Simulation summary

1. (0001)-oriented hexagonal Mg$_{2}$RhSi surface (space group P6$_{3}$/mmc): learned potential, on a structure that it relaxed and DFT didn't CO adsorption energy from a machine learning potential (structure relaxed with that potential, not DFT) -0.39 eV